Formula, Space group, Theory, Remark, Surface energy [J/m²]
ErHoOs₄ (10-10) surface, P6₃mc, r²SCAN+rVV10, -, 2.70
Cd₈Hg₃MoSe₄Te₈ (0 0 1) surface, Cm, r²SCAN+rVV10, perhaps lowered by a distortion, 0.38